Simulation summary

## Sn2CN2O (Pccn), P substituting for O, 1 in 8
r2SCAN meta-GGA results
lattice parameter along the a axis: 5.398 Å
b lattice parameter: 13.74 Å
length of lattice vector c: 5.804 Å
mean dopant-site bond length (CN = 4): 2.568 Å
change in cell volume per atom: 4.888 %